Calculations on Eu2STe [No. 123] with WC yield a net spin moment of 3.5 Bohr magnetons per atom.

With r²SCAN, we obtain for Cu2NiS3 [P-6m2] (on the lattice of Cu2NiSe3) a net spin moment of 0.2 Bohr magnetons per atom.